First-principles data

Q: What does r²SCAN+rVV10 give for the reaction H(g) + H* → H2(g) (abstraction by a radical) at a surface Si atom on H/Si(001)-(2×1) with ε∥ = +3.0% (2.51 nm² surface cell) (remark: this method missed its lab check on barriers; no saddle was found)?
A: The E$_a$ from the start of the path is 0.00 eV.

Task: estimate the ωB97M-V//r²SCAN+rVV10 result for the etch step (*O)3Si(OH) + FNO(g) → (*O)3SiF + OH(NO)(g) (FNO replacing OH) on α-cristobalite SiO2(101) with 4.9 single silanols per nm² (1.63 nm² cell) (remark: r2SCAN+rVV10 missed its lab check on barriers; a lower path may exist).
Answer: activation barrier relative to the adsorbed state 0.75 eV, apparent activation barrier relative to the separated reactants 0.32 eV, barrier for the reverse step, starting from the adsorbed products 1.17 eV and overall energy barrier, desorption included (largest energy rise from any state to any later state) 0.75 eV